DFT results

trigonal Ti4Sn2CN in P-3m1 | r²SCAN | mean Bader basin volume (Ti) 9.9 Å³ | mean Bader basin volume (Sn) 25.8 Å³ | mean Bader basin volume (C) 13.8 Å³ | mean Bader basin volume (N) 12.2 Å³
monoclinic UTe2Br in C2/m | r²SCAN+rVV10 | mean Bader basin volume (U) 21.1 Å³ | mean Bader basin volume (Te) 37.6 Å³ | mean Bader basin volume (Br) 34.2 Å³
monoclinic MoO(PO4) in Cc | r²SCAN+U | mean Bader basin volume (Mo) 9.8 Å³ | mean Bader basin volume (P) 2.7 Å³ | mean Bader basin volume (O) 14.8 Å³
monoclinic Rb2PbCoF6 in C2/m | r²SCAN+U | mean Bader basin volume (Rb) 25.5 Å³ | mean Bader basin volume (Pb) 20.5 Å³ | mean Bader basin volume (Co) 9.1 Å³ | mean Bader basin volume (F) 15.6 Å³
trigonal Cs3TlMn2Cl9 in P-3m1 | r²SCAN+U+rVV10 | mean Bader basin volume (Cs) 36.7 Å³ | mean Bader basin volume (Tl) 22.5 Å³ | mean Bader basin volume (Mn) 11.0 Å³ | mean Bader basin volume (Cl) 30.1 Å³
tetragonal Ti4BBi2 in I4/mcm | r²SCAN | mean Bader basin volume (Ti) 12.0 Å³ | mean Bader basin volume (B) 13.8 Å³ | mean Bader basin volume (Bi) 34.0 Å³
triclinic C12H14CoN4O5Se2 in P-1 | r²SCAN+rVV10 | mean Bader basin volume (Co) 9.0 Å³ | mean Bader basin volume (C) 10.8 Å³ | mean Bader basin volume (O) 16.0 Å³ | mean Bader basin volume (N) 13.4 Å³ | mean Bader basin volume (H) 4.1 Å³ | mean Bader basin volume (Se) 37.3 Å³
monoclinic KCuCrSe3 in P21/m | r²SCAN | mean Bader basin volume (K) 21.5 Å³ | mean Bader basin volume (Cu) 12.8 Å³ | mean Bader basin volume (Cr) 10.7 Å³ | mean Bader basin volume (Se) 31.0 Å³
tetragonal AuGaAl in P4/nmm | r²SCAN | mean Bader basin volume (Au) 31.2 Å³ | mean Bader basin volume (Ga) 16.3 Å³ | mean Bader basin volume (Al) 7.7 Å³
BaPtSn2 in R-3m | r²SCAN | mean Bader basin volume (Ba) 29.5 Å³ | mean Bader basin volume (Pt) 28.8 Å³ | mean Bader basin volume (Sn) 27.9 Å³
tetragonal LaAu2Ga2 in I4/mmm | r²SCAN | mean Bader basin volume (La) 22.5 Å³ | mean Bader basin volume (Au) 24.1 Å³ | mean Bader basin volume (Ga) 16.8 Å³
monoclinic praseodymium diarsenide in P21/c | r²SCAN | mean Bader basin volume (Pr) 20.8 Å³ | mean Bader basin volume (As) 26.5 Å³
monoclinic Ag2NiMn2S6 in C2/m | r²SCAN | mean Bader basin volume (Ag) 26.0 Å³ | mean Bader basin volume (Ni) 10.1 Å³ | mean Bader basin volume (Mn) 9.0 Å³ | mean Bader basin volume (S) 23.0 Å³
hexagonal BaCu2In in P63/mmc | r²SCAN | mean Bader basin volume (Ba) 31.4 Å³ | mean Bader basin volume (Cu) 20.2 Å³ | mean Bader basin volume (In) 28.7 Å³
triclinic La2AgPdO6 in P-1 | r²SCAN | mean Bader basin volume (Ag) 14.3 Å³ | mean Bader basin volume (La) 17.8 Å³ | mean Bader basin volume (Pd) 10.9 Å³ | mean Bader basin volume (O) 12.3 Å³
YPt2In3 in P6/mmm | r²SCAN | mean Bader basin volume (Y) 18.1 Å³ | mean Bader basin volume (Pt) 24.2 Å³ | mean Bader basin volume (In) 20.3 Å³
orthorhombic indium oxide bromide in Pmmn | r²SCAN+rVV10 | mean Bader basin volume (In) 13.3 Å³ | mean Bader basin volume (O) 13.9 Å³ | mean Bader basin volume (Br) 36.5 Å³
inverse spinel CuGa2O4 in Imma | r²SCAN | mean Bader basin volume (Cu) 8.6 Å³ | mean Bader basin volume (Ga) 7.9 Å³ | mean Bader basin volume (O) 11.8 Å³
Tl2ScPaTe4 in P2/m | r²SCAN+rVV10 | mean Bader basin volume (Tl) 31.5 Å³ | mean Bader basin volume (Sc) 12.6 Å³ | mean Bader basin volume (Pa) 24.1 Å³ | mean Bader basin volume (Te) 40.7 Å³
Ba3Sc2TaO9 in P-3m1 | r²SCAN | mean Bader basin volume (Ba) 22.0 Å³ | mean Bader basin volume (Sc) 8.2 Å³ | mean Bader basin volume (Ta) 8.8 Å³ | mean Bader basin volume (O) 13.5 Å³
monoclinic Na2PbPuS4 in P2/m | r²SCAN | mean Bader basin volume (Na) 9.8 Å³ | mean Bader basin volume (Pb) 24.0 Å³ | mean Bader basin volume (Pu) 19.2 Å³ | mean Bader basin volume (S) 32.7 Å³
orthorhombic BaSr2Cu in Cmcm | r²SCAN+rVV10 | mean Bader basin volume (Ba) 43.4 Å³ | mean Bader basin volume (Sr) 38.9 Å³ | mean Bader basin volume (Cu) 49.8 Å³
monoclinic BaCu2MnCl8 in C2/m | r²SCAN+U+rVV10 | mean Bader basin volume (Ba) 27.8 Å³ | mean Bader basin volume (Cu) 13.0 Å³ | mean Bader basin volume (Mn) 10.9 Å³ | mean Bader basin volume (Cl) 29.6 Å³
orthorhombic FrZnAmTe3 in Cmcm | r²SCAN+rVV10 | mean Bader basin volume (Fr) 44.0 Å³ | mean Bader basin volume (Zn) 16.7 Å³ | mean Bader basin volume (Am) 22.6 Å³ | mean Bader basin volume (Te) 47.1 Å³